Crystal & Space group & System & Functional & Remark & Result \\
\hline
TiO$_{2}$ (titanium oxide) & P4$_{2}$/mnm & rutile-type structure, in tension along [001], other stresses relaxed & r2SCAN & past the first instability in r2SCAN & strain energy at 45% tensile strain 1029.7 meV atom⁻¹ \\
clean (100)-oriented tungsten surface & - & recoil ejection of W from the surface, kick 25° from the outward normal at a random open azimuth to the W atom, which has 9 W-W bonds to the surface and is outermost, 0.80 nm² cell at 0 K & r²SCAN molecular dynamics & this method missed its lab check on differences between elements' cohesive energies; r2SCAN probably overstates the slab's magnetism; the free atom's calculated spin isn't the real one's; a weaker kick sends it skimming sideways, and might free it in the end; from the kinematics of one elastic head-on hit from behind, so not a sputtering threshold & incident He ion energy E$_{i}$ at which T$_{max}$ reaches the recoil threshold 158 eV; incident Ne ion energy E$_{i}$ at which T$_{max}$ reaches the recoil threshold 37.1 eV; incident Ar ion energy E$_{i}$ at which T$_{max}$ reaches the recoil threshold 22.5 eV; incident Kr ion energy E$_{i}$ at which T$_{max}$ reaches the recoil threshold 15.4 eV; incident Xe ion energy E$_{i}$ at which T$_{max}$ reaches the recoil threshold 13.6 eV; electron energy E$_{e}$ required to produce the threshold recoil in a head-on elastic collision 669 keV \\
TaB$_{2}$ (tantalum boride) & P6/mmm & interstitial Re & RPBE on r²SCAN geometries & not checked against measurements; it pushes an atom of B off its site & heat of solution of Re from bulk rhenium 7.89 eV \\
amorphous gallium zinc oxide with an atomic Ga:Zn ratio of 1:2 & - & H atom (of a hydroxyl; nearest O at 0.970 and 2.91 Å; its O has Ga at 2.02 Å (which has 4 O), Zn at 2.03 Å (4 O), Zn at 2.24 Å (5 O); H at 1.88 Å) at an O vacancy holding two H (charge +2; as one H on metal and a hydroxyl; the missing O was bonded to 1 Ga and 3 Zn; nearest metals Ga at 1.7 Å, Zn at 2.3 Å, Zn at 2.8 Å, Zn at 3.0 Å and Zn at 3.4 Å) & LAK on r²SCAN geometries & such values missed their lab check, which had only other elements; a learned potential made the glass & ²H quadrupolar coupling constant (C_Q) 0.288 MHz; EFG asymmetry parameter η 0.02 \\
Mo & Im-3m & Ir on Mo's site at the ⟨100⟩ edge dislocation, Burgers vector ⟨100⟩, line along ⟨011⟩, glide plane (011), one defect per 8.9 Å of line & RPBE on PBEsol geometries & the same calculation in r2SCAN missed its lab check in other metals & defect–dislocation interaction energy, with attraction counted as positive 1.37 eV \\
amorphous In-Ga-Zn oxide (In:Ga:Zn = 4:1:1) & - & In atom (bonded to 5 O; 2.70 Å from the defect) at interstitial H (charge -1; as a hydroxyl; nearest metals In at 2.6 Å, In at 2.7 Å, In at 2.7 Å, In at 2.7 Å and In at 2.7 Å) & LAK on r²SCAN geometries & such values missed their lab check, which had only other elements; a learned potential made the glass; the structure isn't a minimum in HSE06; it may ionize in a larger cell; metals trap two of the electrons, and in HSE06 such forms are almost never as stable as charge +1 & ¹¹⁵In C_Q -166 MHz \\
Al(CH$_{3}$O)(N(CH$_{3}$)$_{2}$) adsorbed on Al-terminated D0₂₃-ZrAl$_{3}$(110) & - & - & rev-vdW-DF2 & - & d$_{min}$(Al–Zr), adsorbate Al to surface Zr 2.67 Å; nearest-neighbor distance from adsorbate Al to surface Al 2.77 Å; d$_{min}$(N–Al), adsorbate N to surface Al 2.14 Å; d$_{min}$(O–Al), adsorbate O to surface Al 2.05 Å; aluminum–nitrogen bond length in the adsorbate 1.94 Å; carbon–nitrogen bond length in the adsorbate 1.48 Å \\
O interstitial near where HfO$_{2}$ meets the (0001) face of GaN & - & 0.3 Å into the GaN from interface 1, the Ga face, (0001), of GaN against HfO2, bonded to 1 Ga + 1 N at charge 0, bonded to 1 Ga + 2 Hf at charge -2, Fermi level at the VBM of GaN, against O2 molecules & r2SCAN & one site in one model; the defect moves or rebonds away from this site; its depth differs with its charge; not checked against measurements & ΔH$_{f}$ (q = -1) 1.40 eV; ΔH$_{f}$ (q = -2) 1.50 eV \\
hydroxylated wurtzite ZnO(0001), with 5.6 bridging OH per nm² & - & F atom (bonded to Mo; accepting an H bond from O; one of 5 alike) of intact adsorbed MoF6, coverage 0.92 per nm² & HSE06 ΔSCF on r²SCAN+rVV10 geometries & its lab check passed, but had no case like this; the slab has an unscreened polarization field; partly dissociated, with a bond stretched by over 18%; the slab's own field lowers the top's lines by roughly 0.2 eV against the substrate's; a bond of the surface opens & BE(F 1s) relative to E$_{vac}$ of the surface prior to adsorption (single-line experimental calibration) 687.69 eV \\
the aqueous conversion of [Hg(SO4)2(H2O)4]²⁻ (octahedral, singlet, ligand bound by 2 sulfuryl O) to [Hg(SO4)2(H2O)3]²⁻ (square pyramidal, singlet, ligand bound by 2 sulfuryl O) & - & balanced by liquid water; ligand, in any protonation state: sulfate & ωB97M-V/SMD//B3LYP-D4 with no outer waters & not checked against measurements & standard Gibbs energy change (ΔG°, 25 °C) -6.8 kJ/mol \\
wurtzite GaN & - & Ge substituting for Ga complexed with Li substituting for Ga, charge 0, spin 1/2, about Cs symmetry, nucleus: N with 4 Ga at 1.95 Å, 2.99 Å from the atom with the most spin & PBEsol on HSE06 geometries & - & ¹⁴N isotropic hyperfine coupling constant 2.62 MHz; ¹⁴N anisotropic hyperfine constant b (A∥ = a + 2b) 2.85 MHz; ¹⁴N nuclear quadrupole coupling constant 0.30 MHz; Voronoi atomic spin population ρ 0.053 electrons \\
α-cristobalite SiO2(101) with 4.9 single silanols per nm² & - & band of the Si-O stretch of OH bonded to Si (mixed with the motion of the slab's own bonds; the lower in wavenumber of 2 such; 2 modes per cell) at the reacting site after the step O-H* + SiMe3(NEt2) → O-SiMe2(NEt2)* + CH4, 1.6 nm² cell & rev-vdW-DF2 & the product may have lower forms & average length of the stretching bonds 1.643 Å \\